First-principles data

chalcopyrite-type BeSiP2 by GGA-PBEsol => Voigt–Reuss–Hill shear modulus 69.70 GPa, polycrystalline Young's modulus (Hill) 169.0 GPa, stiffness matrix element C11 166.3 GPa, stiffness matrix element C12 62.10 GPa, stiffness matrix element C13 63.85 GPa, stiffness matrix element C33 170.3 GPa
CaGeO3 (R-3), (11-20) surface, 5.2 Å film by r²SCAN => ionization potential 6.32 eV
Ta5Mo (P-3m1) by EAM (force field) => volume per atom 17.5 Å³/atom
SnZrBr6 (C2/m) by rVV10 => lowest optical phonon frequency at Γ (imaginary shown as negative) 30.34 cm-1